Simulation summary

BBa11KMn23P24 [Cm] / HSEsol (remark: the magnetic order is undecided) / magnetic moment: 0.08 μB per atom
C3TiV2 [C2/m] / r²SCAN / magnetic moment: 0.00 μB per atom
SeSi4Ti3 [I-4m2] / r²SCAN / magnetic moment: 0.00 μB per atom
BrGe16MoSi31Sn15 [P1] / r²SCAN / magnetic moment: 0.00 μB per atom
C4Cr4U [I4/m] / r²SCAN / magnetic moment: 0.00 μB per atom
AuHf15O32 [P1] / r²SCAN / magnetic moment: 0.00 μB per atom
Ga3Rb [I-4m2] / r²SCAN+rVV10 / magnetic moment: 0.00 μB per atom
AlAs4GaSiZn [P-421m] / HSE06 / magnetic moment: 0.00 μB per atom